Calculated properties

With PBEsol, we obtain for GaY6Mg2Si3 (I4mm, no. 107) (remark: doubtful: the cell and its end members may not have kept one structure) a mixing energy relative to MgY3Ga2 and MgY3Si2 in the P4/mmm structure of 1.432 meV atom⁻¹.